| Formula | Symmetry | System | Theory | Result |
|---|---|---|---|---|
| Li2NiAlO4 | C2/m | -1.5% biaxial strain in the (001) plane | GGA-PBE | DOS within ~0.2 eV of E_F 0.288 states/eV per atom; spin polarization near the Fermi level 100 %; largest on-site spin moment 0.776 Bohr magnetons |
| PdNiGe2 | Pmc21, no. 26 | (001) biaxial strain, ε = -3% | GGA-PBEsol | DOS within ~0.2 eV of E_F 0.281 states/eV per atom; strain energy 13.08 meV/atom; mean in-plane normal stress in the tension-positive convention -4.673 GPa |
| Ti3TaSi4 | Pmmm, no. 47 | - | r2SCAN+rVV10 | DOS within ~0.2 eV of E_F 0.543 states/eV per atom |
| TiVS2Se2 | P2/m | - | GGA-PBEsol | DOS within ~0.2 eV of E_F 0.607 states/eV per atom; largest on-site spin moment 0.000 Bohr magnetons |
| InGaAs2 | R-3m, no. 166 | - | GGA-PBEsol | DOS within ~0.2 eV of E_F 0.541 states/eV per atom; mean carrier speed at the Fermi energy 8.021 10⁵ m/s |
| NbSn3S4Se4 | - | two-dimensional structure | SCAN | DOS within ~0.2 eV of E_F 0.161 states/eV per atom |
| MnRh3B2C2 | P-6m2 | - | r²SCAN | DOS within ~0.2 eV of E_F 0.267 states/eV per atom |
| GaAl | R-3m | - | GGA-PBE | DOS within ~0.2 eV of E_F 0.418 states/eV per atom; mean carrier speed at the Fermi energy 13.65 10⁵ m/s; Hill shear modulus 11.12 GPa; Young's modulus (Voigt–Reuss–Hill average) 31.44 GPa; Poisson's ratio (Voigt–Reuss–Hill average) 0.414; aggregate compressional wave velocity V_P 4.051 km s⁻¹ |